| Formula | Space group | Case | Method | Remark | Result |
|---|---|---|---|---|---|
| fluorinated rutile GeO2(110), with 5.6 terminal F and 5.6 bridging F per nm² | - | recoil ejection of F from the surface, kick along the outward normal to the F atom, which has 1 F-Ge bond to the surface and is outermost, 1.07 nm² cell at 0 K | HSE06 on r²SCAN geometries | not checked against measurements | single-point removal energy of neutral F with no geometry optimization 4.81 eV |
| Ru | P6$_{3}$/mmc | freestanding 2.99 nm thick membrane with (0001) surface orientation, made, 14 atomic layers, with 7.9 H atoms/nm² adsorbed in an ordered layer on the top face | PBEsol on rescaled r²SCAN geometries | not checked against measurements | [E(slab + n H) − E(slab) − (n/2) E(H$_{2}$)]/n without ZPE -0.80 eV |
| Si(100)-(2×1):H,NH$_{2}$ with one of each on every dimer and all NH$_{2}$ along the same edge of the row | - | reacted hexafluorobutadiene (turned into C4H4F6N2 (with H4N2 from the slab, on Si)), coverage 0.85 per nm² | r²SCAN on r²SCAN+rVV10 geometries | other products may be lower | vacuum level (VL) shift due to the adsorbate, referenced to the adsorbate-free surface 0.48 eV |
| H-transfer step from adsorbed CCHCH$_{2}$O to the Pt(111) surface, CCHCH$_{2}$O* → CCHCHO* + H* | - | - | rev-vdW-DF2 | this method missed its lab check | activation barrier relative to the adsorbed reactant 0.46 eV |
| amorphous In-Ga oxide (In:Ga = 1:5) | - | Ga atom (bonded to 4 O; 2.36 Å from the defect) at interstitial H (charge -1; as a hydroxyl; nearest metals Ga at 2.4 Å, Ga at 2.6 Å, Ga at 2.7 Å, Ga at 2.7 Å and Ga at 2.8 Å) | HSE06 on r²SCAN geometries | such values missed their lab check; a learned potential made the glass; metals trap two of the electrons, and in HSE06 such forms are almost never as stable as charge +1 | quadrupole interaction constant C_Q of the ⁷¹Ga nucleus -15.1 MHz |
| ZrSSe-on-SnSe$_{2}$ bilayer with the ZrSSe layer ordered Se-Zr-S upward, in the intermediate stacking midway between AbC AbC and AbC BcA | - | sites lettered from the bottom, anions in capitals, strained to a common lattice | HSE06-D3(BJ) on r²SCAN+rVV10 geometries | not checked against measurements | potential step ΔV (upper minus lower vacuum) 75.2 mV |
| amorphous indium gallium zinc oxide with an atomic ratio of In:Ga:Zn = 1:1:2 | - | O atom (bonded to 2 In, 1 Ga and 1 Zn; 2.81 Å from the defect) at an O vacancy holding one H (charge -1; as H on metal; the missing O was bonded to 1 In, 1 Ga and 1 Zn; nearest metals Ga at 1.7 Å, In at 2.2 Å, Zn at 2.4 Å, Zn at 3.1 Å and Zn at 3.2 Å) | DFT-r2SCAN | such values missed their lab check; a learned potential made the glass; it may ionize in a larger cell; metals trap two of the electrons, and in HSE06 such forms are almost never as stable as charge +1 | ¹⁷O quadrupole coupling C_Q (eQV_zz/h) -1.75 MHz; EFG asymmetry parameter η 0.69 |
| PtAl2 | Fm-3m | free-standing 0.63 nm thick (110) film, 3 atomic layers, 300 K, current along [001] | PBEsol + non-self-consistent spin-orbit coupling on rescaled r²SCAN geometries | not checked against measurements | width-normalised Sharvin conductance G$_{Sh}$/W 5.15 G₀/nm; G$_{ballistic}$/A 0.638 ×10¹⁵ S/m²; bulk-normalized ballistic conductance per area 0.733; σ/σ$_{bulk}$ (same constant τ) 0.395 |